First-principles data

formula	system	theory	remark	solution energy at the lowest site (from the free gas, negative if bound, median over 5 cells) [eV]
amorphous phase of As2Se3	one N2 molecule	r2SCAN on r2SCAN+rVV10 geometries	not checked against measurements; a learned potential made the glass	0.16
amorphous phase of Sc2O3	one triplet O2 molecule	PBE0-D3(BJ) on r2SCAN+rVV10 geometries	not checked against measurements; a learned potential made the glass; the search can miss sites where the gas takes an electron or reacts; in some cells the gas is partly an ion, which semilocal DFT favours, or some of the gas's spin passes to the glass	1.90